Crystal	Symmetry	Method	Result
Mn₂CoPt₅	No. 55	r2SCAN	main component Vzz of the EFG tensor at Mn -0.82 ×10²¹ V/m²; EFG asymmetry parameter η at the Mn site 0.34; magnitude of CQ(Mn) 6.56 MHz; highest ν_NQR(Mn) 1.93 MHz; main component Vzz of the EFG tensor at Co 4.75 ×10²¹ V/m²; EFG asymmetry parameter η at the Co site 0.90
CdScNpO₆	No. 163	r2SCAN	Cd 4d electron count per atom (filled states) 9.9; barycentre of the filled part of the Cd 4d band referenced to the valence band edge Ev -6.31 eV; Sc 3d electron count per atom (filled states) 1.1; barycentre of the filled part of the Sc 3d band referenced to the valence band edge Ev -2.42 eV; Np 6d electron count per atom (filled states) 1.7; barycentre of the filled part of the Np 6d band referenced to the valence band edge Ev -3.44 eV
Pd3PtIn4	R-3m	r2SCAN	Pd 4d electron count per atom (filled states) 9.4; occupied Pd 4d band center relative to the Fermi level -3.33 eV; Pt 5d electron count per atom (filled states) 9.1; occupied Pt 5d band center relative to the Fermi level -3.53 eV; In 5s electron count per atom (filled states) 1.0; occupied In 5s band center relative to the Fermi level -6.92 eV
LiMn₃Ti₂O₁₀	No. 1	r2SCAN+U	hole effective mass mh* at 23° from the (100) normal 2.1 m_e; hole mass mh at 16° off the b-axis 6.0 m_e
AgAu₄In	No. 12	r2SCAN	Ag 4d electron count per atom (filled states) 9.8; occupied Ag 4d band center relative to the Fermi level -4.81 eV; Au 5d electron count per atom (filled states) 9.7; occupied Au 5d band center relative to the Fermi level -4.56 eV; In 5s electron count per atom (filled states) 1.3; occupied In 5s band center relative to the Fermi level -6.28 eV
Sr₃Ir₂Ge₃	No. 63	r2SCAN	unscreened Drude ħω_p 2.85 eV; lowest principal unscreened plasma frequency 1.44 eV; lowest plasmon energy 13.34 eV; plasmonic quality factor −ε1/ε2 at 633 nm 0.05; fraction of incident sunlight absorbed by an opaque specimen 48 %; daylight transmission at 10 nm thickness 41 %
Cr₃Co₂Ga₂	No. 160	r2SCAN	resistivity × MFP, worst axis 727 ×10⁻¹⁶ Ω m²
Cs₃Ta₂S₁₁	No. 14	r2SCAN+rVV10	splitting of the top two valence bands 0.00 eV